Calculated properties

DFT (PBEsol) run on CHfNZr (P3m1), (11-20)-oriented surface, 6.4 Å slab finished: average DOS within approximately ±0.2 eV of the Fermi level = 0.440 states/eV per atom